compound	symmetry	case	observed	method	remark	result
PtTaS₃Se	Pm	isolated sheet, 1 layer	-	MACE-MPA-0 (machine-learned potential)	doubtful: it includes the strain energy of another functional's geometry	formation energy -0.61 eV per atom
α-cristobalite SiO₂	-	-	SiO2 (phase not stated): band gap = 9.0 eV (indirect)	HSE06@PBE	-	calculated widest gap near the Fermi level 7.403 eV; calculated gap between filled and empty levels 7.403 eV
Ge₃N₄	-	(0001)-oriented slab, about 8 Å thick, with P for the outermost N	-	PBE0@PBE	-	calculated smallest direct gap 2.807 eV
2H-CrSe₂	-	under +1% of biaxial strain in the (0001) plane	-	rev-vdW-DF2	-	lattice constant a 3.227 Å; lattice constant c 12.69 Å
MoSeTe	-	isolated sheet	-	DFT-r2SCAN	doubtful	electron affinity 4.93 eV
Au	-	(001)-oriented slab, about 12 Å thick	-	PBE+SOC	-	work function 4.80 eV
V	-	(110) film, about 11 Å thick	-	DFT-PBEsol	-	density of states within about 0.2 eV of the Fermi level 1.553 states/eV per atom
zinc-blende GaN	-	(1 1 0) face, 8.0 Å film	GaN (P63mc): electron affinity = 4.1 eV (n-type)	DFT-PBEsol	-	electron affinity 4.23 eV
Mo₃Nb₂	C2/m	(1 0 0) face, 13.0 Å film	-	DFT (LDA)	-	calculated band gap 0.00 eV
ordered NaAuTe₀.₅Se₀.₅	P4mm	-	-	DFT-PBE	-	volume 24.1 Å³ per atom
C15b Laves phase SnCu₄Mg	-	substitutional Al impurity at the Mg site, 1 in 4	-	DFT-PBEsol	-	substitution energy 0.53 eV
ordered Sc₀.₅In₀.₅N	R3̄m	(112̄0) face, 4.9 Å film	-	DFT-r2SCAN	-	calculated band gap 0.00 eV